Calculated properties

## ZrTiIr4Cu2 (No. 123), +2% biaxial strain parallel to (100)
PBEsol results
cell volume per atom: 14 A^3/atom